Relaxed structures from a DFT study of these cases:
- an O vacancy with added H near the interface of amorphous ZrO2 on amorphous Al2O3
- an O vacancy near the interface of amorphous ZrO2 on amorphous Al2O3

They can include metastable forms and reference structures, such as a clean host or a free molecule. Learned potentials proposed many of the starting structures, and made any amorphous part.

A periodic cell (Al52HO157Zr40, charge -1), relaxed in r2SCAN:
250
Lattice="11 0 0 0 11 0 0 0 23.5601" pbc="T T T"
O 0.708 4.498 0.063
Zr 0.042 6.569 0.121
Al 3.277 7.134 0.085
Zr 1.119 9.477 0.349
Zr 4.619 2.226 0.427
O 6.893 7.185 0.403
O 2.339 0.167 0.532
O 9.613 3.076 0.478
O 3.735 5.417 0.536
Zr 8.14 1.756 0.815
O 10.157 8.382 0.91
Zr 4.493 9.964 1.04
Zr 8.024 8.659 1.191
O 1.692 7.55 1.26
O 4.359 7.775 1.425
O 8.543 10.903 1.434
O 7.43 4.974 1.491
O 0.836 1.916 1.617
Zr 5.397 5.823 1.846
O 6.289 9.757 1.768
O 4.413 1.05 2
O 4.995 3.672 1.976
Zr 10.998 3.788 2.101
O 10.356 5.832 2.055
O 0.751 9.876 2.303
O 7.038 1.715 2.629
Zr 2.046 0.574 2.736
O 3.316 9.859 2.704
Zr 10.493 8.044 2.928
O 1.694 4.228 2.955
Zr 8.421 5.493 3.188
Zr 2.945 7.92 3.221
O 8.565 9.091 3.232
O 6.706 6.801 3.298
Zr 7.4 10.796 3.329
O 3.953 6.16 3.367
O 9.531 3.63 3.541
Zr 5.196 2.424 3.581
O 1.243 6.954 3.927
O 3.314 1.566 4.115
O 6.955 4.034 4.18
O 8.961 0.708 4.347
O 0.949 0.75 4.438
O 9.459 6.954 4.416
Zr 2.666 4.927 4.487
O 6.109 9.667 4.523
O 4.405 3.925 4.711
O 0.032 9.024 4.842
Zr 7.494 7.982 4.903
Zr 8.352 2.591 4.972
O 3.431 8.411 5.141
O 6.401 1.624 5.222
Zr 10.394 10.791 5.521
O 1.721 3.379 5.577
O 7.52 6.093 5.779
Zr 0.193 7.166 5.761
O 8.617 9.47 5.814
Zr 2.316 1.423 5.931
Zr 5.909 4.767 5.948
O 1.762 5.852 6.136
Zr 4.778 9.466 6.152
O 10.094 2.043 6.279
O 4.138 0.439 6.398
O 10.276 5.446 6.489
O 4.304 5.975 6.534
O 7.788 3.576 6.676
O 6.447 8.351 6.672
O 1.315 10.857 6.759
O 4.911 3.3 7.183
Zr 0.75 4.133 7.197
Zr 5.823 1.435 7.351
O 1.072 8.041 7.402
O 7.823 0.78 7.543
Zr 8.498 5.388 7.58
O 9.973 10.472 7.621
Zr 2.948 6.873 7.656
Zr 7.867 9.559 7.689
O 1.693 2.359 7.91
O 6.474 5.352 8.009
O 8.917 7.557 7.983
O 3.734 8.758 7.986
O 5.851 10.378 8.019
Zr 9.55 1.616 8.197
O 10.066 3.735 8.44
Zr 0.779 9.837 8.412
O 1.607 5.428 8.55
Zr 5.142 4.289 8.977
O 4.126 1.093 9.116
O 6.258 2.468 9.142
O 4.093 6.092 9.437
O 0.061 0.797 9.507
Zr 4.337 10.06 9.526
O 8.641 5.56 9.626
O 8.475 9.536 9.707
Zr 2.171 1.762 9.818
O 3.286 3.631 9.823
O 2.223 10.473 9.764
Zr 9.421 7.492 9.986
O 8.938 2.157 10.094
O 0.086 8.719 10.055
O 5.787 8.484 10.231
O 2.299 7.391 10.377
Zr 2.158 5.275 10.485
Zr 9.633 4.029 10.583
O 0.865 3.644 10.66
Zr 5.372 1.882 10.845
O 5.742 10.945 10.892
O 5.645 4.082 11.03
O 10.677 6.061 11.102
Zr 4.375 7.317 11.089
Zr 7.255 9.653 11.286
Zr 10.144 0.806 11.407
O 3.537 1.65 11.51
O 3.63 9.16 11.466
O 8.286 7.763 11.61
Zr 1.519 8.949 11.599
O 1.186 1.363 11.825
O 8.174 0.402 11.987
O 8.307 4.411 12.186
O 3.29 5.891 12.231
O 10.134 2.676 12.256
O 10.862 10.053 12.329
Al 0.832 3.125 12.393
Al 6.632 4.066 12.416
H 6.07 6.725 12.398
O 6.358 2.291 12.843
Al 10.797 6.264 12.867
Al 2.647 1.192 12.962
O 1.152 7.444 13.05
O 0.651 4.749 13.218
Al 7.518 7.302 13.188
O 7.011 9.087 13.26
O 2.059 10.432 13.416
Al 8.125 1.377 13.51
O 2.168 2.873 13.569
O 9.137 6.33 13.702
O 4.186 0.653 13.836
Al 2.774 6.58 13.824
O 9.77 0.729 13.918
O 6.662 4.715 14.042
O 3.567 8.191 14.135
Al 0.26 10.657 14.067
Al 8.47 4.617 14.17
Al 5.548 1.601 14.339
Al 3.548 10.005 14.426
O 8.615 2.851 14.46
O 6.956 0.55 14.632
O 4.387 5.906 14.688
Al 1.502 4.053 14.847
Al 6.843 9.79 14.863
O 6.774 7.264 14.954
O 0.825 1.172 15.089
Al 10.192 2.109 15.113
O 1.946 5.793 15.245
Al 4.922 7.571 15.208
Al 5.441 4.691 15.309
O 5.182 9.509 15.433
O 10.778 9.628 15.419
O 5.216 2.904 15.493
O 10.798 3.822 15.49
O 8.184 9.213 15.853
O 8.424 5.204 15.983
O 2.999 10.722 15.952
Al 8.183 7.343 16.126
Al 2.161 1.282 16.234
O 2.358 3.146 16.171
O 9.954 7.085 16.402
O 9.602 1.218 16.524
Al 10.21 5.172 16.62
Al 9.318 10.415 16.565
Al 0.041 8.447 16.704
O 4.347 7.418 16.873
Al 2.209 6.212 16.987
O 5.865 4.898 17.063
Al 4.351 10.284 17.145
O 5.232 0.768 17.23
Al 5.473 2.429 17.259
O 1.623 7.896 17.312
O 7.218 2.825 17.53
Al 7.644 4.622 17.515
O 0.676 5.485 17.538
O 7.36 7.175 17.708
Al 8.475 1.632 17.779
O 10.328 9.682 17.836
O 8.006 10.951 17.84
O 2.439 1.498 17.937
Al 2.518 3.341 17.958
O 3.171 5.162 18.041
Al 5.624 7.652 18.034
O 9.547 4.31 18.091
O 5.577 9.388 18.213
O 3.002 10.047 18.382
O 4.37 3.139 18.524
Al 4.877 4.968 18.614
Al 2.157 8.63 18.846
Al 6.956 10.164 18.975
O 1.134 3.519 19.116
Al 0.121 5.029 19.224
O 9.126 2.011 19.34
O 7.608 5.082 19.253
Al 2.665 0.469 19.449
O 5.306 6.569 19.355
Al 8.016 6.907 19.479
Al 10.678 10.339 19.455
O 9.758 6.781 19.613
O 0.838 0.595 19.752
Al 8.795 3.794 19.778
O 7.684 8.768 19.769
O 0.694 8.946 19.791
O 1.145 6.203 20.137
O 3.057 7.895 20.136
O 6.695 0.401 20.273
O 2.724 1.983 20.446
Al 0.969 2.279 20.372
O 5.313 4.393 20.382
Al 3.951 3.191 20.574
Al 0.023 7.513 20.554
O 9.428 10.713 20.611
Al 8.27 1.223 20.745
O 10.232 4.229 20.719
O 3.726 10.613 20.75
Al 2.7 6.295 20.997
O 7.833 2.996 21.063
Al 5.686 6.023 21.154
O 7.266 6.865 21.199
O 2.975 4.511 21.332
Al 5.261 0.247 21.438
Al 3.952 8.849 21.372
Al 7.224 8.602 21.49
O 5.043 2.186 21.562
O 5.648 9.333 21.65
Al 6.362 3.385 21.84
O 4.316 6.926 21.911
O 0.416 2.392 22.064
O 0.06 8.044 22.225
Al 9.463 10.521 22.391
O 8.428 0.941 22.501
Al 10.326 3.849 22.529
O 6.316 4.99 22.546
O 1.949 6.354 22.639
O 8.352 9.19 22.674
O 9.382 5.503 22.916
O 3.117 8.909 23.017
O 0.034 10.948 23.042
Al 2.484 4.542 23.107
O 5.095 0.325 23.208
O 2.747 2.77 23.413
Al 7.684 5.695 23.419
Al 1.25 1.517 23.455
O 6.564 2.643 23.495

A periodic cell (Al52HO157Zr40, charge +1), relaxed in r2SCAN:
250
Lattice="11 0 0 0 11 0 0 0 23.5601" pbc="T T T"
O 0.7 4.494 0.136
Al 3.308 7.116 0.073
Zr 0.027 6.543 0.17
Zr 4.619 2.236 0.432
Zr 1.102 9.446 0.358
O 9.593 3.085 0.5
O 3.749 5.389 0.547
O 2.296 0.131 0.569
O 7.059 7.205 0.552
Zr 8.112 1.783 0.806
O 10.066 8.278 1.032
Zr 8.009 8.888 1.013
Zr 4.461 9.974 1.047
O 1.643 7.546 1.291
O 4.362 7.759 1.432
O 8.573 10.927 1.419
O 7.431 4.957 1.607
O 0.827 1.93 1.653
O 6.299 9.792 1.74
Zr 5.355 5.787 1.893
O 4.337 1.048 1.998
O 4.99 3.657 2.036
O 10.2 5.854 2.118
Zr 10.985 3.791 2.155
O 0.73 9.812 2.375
O 6.951 1.61 2.615
O 3.309 9.854 2.73
Zr 2.051 0.583 2.754
O 1.613 4.322 3.047
Zr 10.611 8.082 3.042
O 8.482 8.924 3.098
Zr 2.95 7.922 3.272
Zr 8.298 5.35 3.397
O 3.921 6.138 3.383
O 6.638 6.695 3.405
Zr 7.441 10.76 3.405
Zr 5.166 2.369 3.609
O 9.485 3.598 3.582
O 1.211 7.088 3.939
O 3.261 1.6 4.099
O 9.03 0.76 4.232
O 6.954 3.963 4.257
O 9.374 6.974 4.408
O 0.939 0.762 4.451
O 6.035 9.613 4.451
Zr 2.665 4.964 4.587
O 4.399 3.884 4.753
Zr 7.434 7.954 4.897
O 10.876 8.995 4.96
Zr 8.33 2.531 5.054
O 3.408 8.393 5.217
O 6.436 1.538 5.25
Zr 10.382 10.858 5.536
O 1.758 3.405 5.633
O 8.454 9.684 5.659
O 7.509 6.027 5.775
Zr 2.304 1.436 5.955
Zr 5.826 4.783 6.022
Zr 10.914 7.16 6.028
O 1.599 5.926 6.135
Zr 4.763 9.538 6.132
O 4.125 0.505 6.311
O 10.005 2.005 6.325
O 10.17 5.195 6.298
O 4.179 5.974 6.38
O 6.468 8.389 6.676
O 7.676 3.488 6.778
O 1.265 10.897 6.763
Zr 0.715 4.16 7.204
O 4.842 3.394 7.314
O 1.082 8.129 7.433
Zr 5.747 1.559 7.475
Zr 8.483 5.262 7.597
Zr 2.914 6.981 7.552
Zr 7.783 9.789 7.583
O 9.893 10.515 7.594
O 9.389 7.292 7.723
O 7.758 0.895 7.757
O 1.562 2.37 7.937
O 5.793 10.458 7.91
O 6.42 5.398 8.03
O 3.737 8.82 7.989
Zr 9.531 1.714 8.313
Zr 0.714 9.927 8.443
O 10.031 3.797 8.463
O 1.532 5.539 8.525
O 4.024 1.161 8.887
Zr 5.128 4.369 9.157
O 6.206 2.602 9.329
O 4.007 6.208 9.382
O 8.362 9.305 9.48
Zr 4.3 10.215 9.497
O 10.937 0.798 9.565
O 8.569 5.558 9.665
O 2.18 10.569 9.735
Zr 2.252 1.858 9.792
O 3.207 3.745 9.835
Zr 9.459 7.467 9.864
O 0.036 8.785 10.052
O 5.718 8.559 10.189
O 8.942 2.321 10.252
Zr 2.035 5.39 10.436
O 2.243 7.448 10.529
O 5.863 0.065 10.65
O 0.801 3.723 10.655
Zr 9.666 4.163 10.744
O 10.739 6.157 10.999
Zr 4.283 7.487 11.023
Zr 5.649 2.017 11.187
Zr 7.251 9.669 11.156
O 5.499 4.204 11.319
O 3.597 9.332 11.411
Zr 10.181 0.933 11.516
O 3.733 1.639 11.476
O 8.247 7.735 11.49
Zr 1.47 9.058 11.623
O 1.323 1.467 11.777
O 8.241 0.33 11.956
O 3.468 5.849 12.231
H 5.919 6.695 12.308
O 10.886 10.153 12.318
O 10.268 2.756 12.42
Al 0.964 3.236 12.405
O 9.107 4.978 12.647
Al 5.227 5.178 12.793
Al 2.748 1.21 12.922
Al 10.523 6.274 12.861
O 6.479 1.986 13.013
O 0.973 7.525 12.999
O 0.939 4.987 13.128
O 6.931 9.143 13.126
Al 7.667 7.494 13.157
O 2.077 10.409 13.408
Al 8.077 1.176 13.606
O 2.304 2.934 13.554
Al 2.372 6.552 13.637
O 4.207 0.58 13.835
O 9.794 0.673 13.923
O 6.585 4.528 13.906
O 9.18 7.085 13.962
O 3.482 8.026 14.003
Al 8.328 4.357 14.132
Al 0.301 10.636 14.096
Al 5.606 1.402 14.444
Al 3.546 9.927 14.409
O 8.578 2.681 14.519
O 4.564 5.613 14.48
O 6.979 0.329 14.798
O 6.706 7.327 14.801
Al 1.638 4.06 14.88
Al 6.805 9.55 14.872
O 0.904 1.18 15.022
Al 10.247 2.085 15.063
Al 4.838 7.4 15.051
O 2.103 5.79 15.252
O 5.087 9.363 15.347
O 10.89 3.818 15.373
Al 5.548 4.439 15.376
O 10.852 9.601 15.442
O 5.285 2.67 15.65
O 8.484 5.161 15.804
Al 8.4 7.232 15.801
O 8.235 9.117 15.822
O 3.07 10.739 15.955
Al 2.192 1.283 16.231
O 2.438 3.13 16.187
O 10.088 6.996 16.439
O 9.74 1.195 16.522
Al 10.339 5.152 16.562
Al 9.329 10.373 16.551
O 4.295 7.128 16.717
Al 0.097 8.408 16.73
Al 2.403 6.221 17.002
O 5.895 4.861 17.059
Al 4.31 10.224 17.186
Al 5.593 2.275 17.432
O 1.681 7.868 17.362
O 7.301 2.853 17.546
Al 7.708 4.792 17.485
O 0.828 5.405 17.496
O 7.454 6.953 17.508
O 5.381 0.576 17.624
Al 8.582 1.664 17.733
Al 5.679 7.45 17.82
O 10.346 9.641 17.835
O 8.037 10.992 17.763
O 2.518 1.483 17.935
Al 2.559 3.332 17.983
O 9.583 4.407 18.043
O 5.548 9.175 17.994
O 3.244 5.093 18.126
O 2.984 10.02 18.411
O 4.466 3.075 18.604
Al 4.959 4.895 18.662
Al 6.768 10.269 18.732
Al 2.138 8.609 18.906
O 1.147 3.482 19.119
Al 0.179 5.01 19.183
O 9.168 2.045 19.325
O 7.62 5.099 19.265
O 5.37 6.545 19.279
Al 8.008 6.965 19.392
Al 10.681 10.334 19.429
Al 2.674 0.462 19.464
O 9.732 6.879 19.635
O 7.584 8.845 19.553
O 0.846 0.592 19.737
Al 8.794 3.817 19.762
O 0.695 8.959 19.863
O 6.667 0.387 20.231
O 1.126 6.208 20.155
O 3.069 7.87 20.168
Al 0.962 2.263 20.384
O 2.724 1.971 20.472
O 5.311 4.424 20.463
Al 3.951 3.183 20.606
Al 0.003 7.518 20.603
O 9.424 10.751 20.565
Al 8.231 1.241 20.68
O 10.239 4.236 20.712
O 3.732 10.603 20.762
O 7.797 3.001 21.018
Al 2.695 6.272 21.007
Al 5.746 6.088 21.146
O 7.272 6.994 21.127
Al 7.241 8.737 21.287
Al 5.263 0.26 21.44
O 2.953 4.492 21.359
Al 3.968 8.844 21.385
O 5.051 2.203 21.606
O 5.657 9.359 21.687
Al 6.364 3.45 21.838
O 4.339 6.927 21.932
O 0.412 2.392 22.088
O 0.064 8.044 22.308
Al 9.489 10.616 22.317
O 8.413 0.993 22.476
Al 10.321 3.846 22.53
O 6.412 5.069 22.555
O 8.363 9.273 22.559
O 1.952 6.338 22.666
O 9.399 5.494 22.943
O 3.105 8.903 23.042
Al 2.471 4.529 23.127
O 0.026 10.943 23.072
O 5.08 0.339 23.228
O 2.735 2.755 23.447
Al 1.238 1.517 23.482
O 6.557 2.714 23.515
Al 7.736 5.681 23.534

A periodic cell (Al52HO157Zr40, charge +3), relaxed in r2SCAN:
250
Lattice="11 0 0 0 11 0 0 0 23.5601" pbc="T T T"
O 0.706 4.501 0.132
Al 3.28 7.128 0.08
Zr 0.024 6.547 0.153
Zr 4.611 2.25 0.416
Zr 1.107 9.458 0.371
O 9.608 3.09 0.515
O 3.732 5.403 0.537
O 7.075 7.231 0.495
O 2.311 0.14 0.572
Zr 8.12 1.801 0.811
O 10.096 8.277 1.044
Zr 4.468 9.979 1.025
Zr 8.041 8.875 1.058
O 1.664 7.542 1.27
O 4.375 7.769 1.408
O 8.571 10.93 1.422
O 7.444 4.962 1.579
O 0.855 1.932 1.664
O 6.306 9.791 1.747
Zr 5.356 5.775 1.862
O 4.354 1.068 1.984
O 4.999 3.665 1.989
O 10.223 5.859 2.11
Zr 0.009 3.789 2.152
O 0.772 9.791 2.393
O 6.981 1.638 2.604
O 3.348 9.867 2.707
Zr 2.083 0.577 2.763
O 1.631 4.325 3.046
Zr 10.661 8.027 3.044
O 8.514 8.931 3.115
Zr 3.001 7.926 3.232
Zr 8.303 5.333 3.377
O 3.961 6.138 3.37
O 6.673 6.702 3.358
Zr 7.425 10.781 3.373
Zr 5.176 2.383 3.582
O 9.496 3.576 3.566
O 1.286 7.038 3.905
O 3.323 1.544 4.134
O 6.952 3.935 4.215
O 9.023 0.682 4.277
O 9.413 6.945 4.397
O 0.974 0.736 4.46
O 6.121 9.623 4.5
Zr 2.65 5.01 4.588
O 4.393 3.91 4.678
Zr 7.477 7.938 4.875
Zr 8.361 2.5 5.024
O 10.947 8.941 4.955
O 3.479 8.413 5.143
O 6.435 1.505 5.183
Zr 10.435 10.826 5.541
O 1.807 3.398 5.622
O 7.534 5.986 5.702
O 8.599 9.515 5.717
Zr 5.821 4.769 5.947
Zr 2.344 1.415 5.968
Zr 10.869 7.137 6.092
O 1.576 5.918 6.167
Zr 4.788 9.462 6.18
O 10.085 1.985 6.278
O 10.181 5.159 6.291
O 4.143 0.436 6.405
O 4.146 5.926 6.415
O 7.712 3.45 6.718
O 6.504 8.331 6.674
O 1.309 10.856 6.769
O 4.874 3.299 7.18
Zr 0.739 4.107 7.195
Zr 5.818 1.468 7.36
O 7.829 0.794 7.547
Zr 8.494 5.231 7.54
O 1.106 8.093 7.455
Zr 2.876 6.9 7.646
Zr 7.842 9.681 7.609
O 9.956 10.47 7.611
O 9.393 7.298 7.695
O 1.643 2.325 7.92
O 6.431 5.368 7.932
O 3.776 8.742 7.98
O 5.862 10.395 7.983
Zr 9.57 1.615 8.239
O 10.034 3.726 8.439
Zr 0.777 9.876 8.453
O 1.541 5.449 8.55
Zr 5.138 4.295 8.997
O 4.158 1.099 9.111
O 6.277 2.493 9.138
O 4.071 6.099 9.401
O 0.044 0.77 9.528
O 8.418 9.29 9.533
Zr 4.347 10.058 9.533
O 8.592 5.556 9.576
Zr 2.198 1.781 9.831
O 3.268 3.649 9.774
O 2.243 10.495 9.764
Zr 9.469 7.414 9.92
O 8.941 2.153 10.116
O 0.083 8.71 10.067
O 5.796 8.47 10.223
O 2.276 7.393 10.369
Zr 2.145 5.281 10.469
Zr 9.614 4.038 10.606
O 0.864 3.652 10.65
Zr 5.431 1.854 10.849
O 5.797 10.918 10.849
O 5.625 4.083 11.03
O 10.659 6.043 11.093
Zr 4.393 7.31 11.066
Zr 7.303 9.598 11.236
Zr 10.172 0.837 11.45
O 3.642 9.152 11.441
O 3.587 1.68 11.508
O 8.369 7.746 11.58
Zr 1.532 8.957 11.62
O 1.225 1.394 11.818
O 8.204 0.356 11.955
O 8.293 4.425 12.174
O 3.287 5.916 12.221
O 10.156 2.717 12.267
H 6.115 6.688 12.346
O 10.896 10.075 12.32
Al 0.86 3.154 12.396
Al 6.618 4.081 12.416
O 6.391 2.286 12.831
Al 10.791 6.274 12.866
Al 2.68 1.216 12.96
O 1.145 7.455 13.042
O 0.684 4.778 13.216
Al 7.55 7.289 13.153
O 7.013 9.067 13.201
O 2.08 10.45 13.417
Al 8.129 1.366 13.492
O 2.189 2.892 13.578
O 9.139 6.323 13.7
O 4.205 0.661 13.836
Al 2.756 6.604 13.815
O 9.8 0.753 13.879
O 6.653 4.703 14.052
O 3.569 8.203 14.124
Al 0.287 10.673 14.07
Al 8.464 4.616 14.182
Al 5.573 1.603 14.332
O 8.62 2.851 14.446
Al 3.564 10.017 14.429
O 6.969 0.532 14.611
O 4.385 5.902 14.667
Al 6.853 9.764 14.82
Al 1.518 4.085 14.851
O 6.777 7.282 14.927
O 0.84 1.196 15.086
Al 10.202 2.131 15.098
Al 4.928 7.577 15.183
Al 5.424 4.674 15.31
O 1.96 5.828 15.255
O 5.191 9.515 15.429
O 10.791 9.649 15.414
O 5.217 2.883 15.509
O 10.807 3.852 15.491
O 8.196 9.217 15.826
O 8.434 5.215 15.984
O 3.024 10.76 15.964
Al 8.19 7.358 16.105
Al 2.172 1.323 16.229
O 2.368 3.181 16.181
O 9.965 7.1 16.4
O 9.616 1.234 16.505
Al 9.318 10.431 16.546
Al 10.229 5.214 16.613
Al 0.049 8.469 16.7
O 4.325 7.39 16.848
Al 2.261 6.265 16.989
O 5.845 4.904 17.066
Al 4.359 10.302 17.151
O 5.23 0.786 17.342
Al 5.483 2.455 17.285
O 1.625 7.93 17.338
O 7.23 2.857 17.519
Al 7.625 4.651 17.493
O 0.705 5.522 17.543
O 7.357 7.176 17.689
Al 8.483 1.658 17.753
O 10.325 9.7 17.828
O 7.993 10.983 17.797
O 2.464 1.536 17.942
Al 2.527 3.393 17.962
Al 5.615 7.648 18.01
O 9.569 4.381 18.123
O 3.178 5.191 18.064
O 5.561 9.38 18.197
O 2.998 10.072 18.401
O 4.379 3.171 18.57
Al 4.881 4.994 18.633
Al 2.134 8.654 18.88
Al 6.931 10.21 18.925
O 1.143 3.561 19.121
Al 0.124 5.089 19.241
O 7.629 5.112 19.238
O 9.113 2.055 19.32
O 5.309 6.592 19.358
Al 10.673 10.38 19.427
Al 2.654 0.511 19.451
Al 8.027 6.964 19.457
O 9.764 6.806 19.65
O 0.83 0.647 19.722
O 7.705 8.829 19.715
Al 8.812 3.819 19.789
O 0.68 8.994 19.837
O 1.14 6.253 20.161
O 3.06 7.923 20.154
O 6.688 0.426 20.259
Al 0.938 2.322 20.388
O 5.349 4.433 20.425
O 2.708 2.02 20.457
Al 3.967 3.215 20.566
Al 0.017 7.556 20.605
O 9.434 10.791 20.581
Al 8.246 1.276 20.724
O 10.262 4.222 20.735
O 3.714 10.65 20.751
Al 2.7 6.314 21.004
O 7.828 3.044 21.065
Al 5.705 6.077 21.183
O 7.266 6.936 21.168
O 2.986 4.531 21.33
Al 5.269 0.289 21.43
Al 7.239 8.673 21.417
Al 3.953 8.865 21.389
O 5.048 2.217 21.571
O 5.65 9.368 21.651
Al 6.36 3.454 21.845
O 4.316 6.956 21.937
O 0.41 2.394 22.096
O 0.053 8.07 22.302
Al 9.499 10.623 22.335
O 8.425 1 22.495
Al 10.324 3.845 22.555
O 6.348 5.061 22.595
O 8.383 9.28 22.604
O 1.939 6.347 22.651
O 9.395 5.493 22.93
O 3.098 8.922 23.034
Al 2.472 4.542 23.106
O 0.035 10.955 23.086
O 5.079 0.344 23.205
O 2.734 2.766 23.415
Al 1.246 1.521 23.487
O 6.558 2.695 23.499
Al 7.728 5.687 23.508
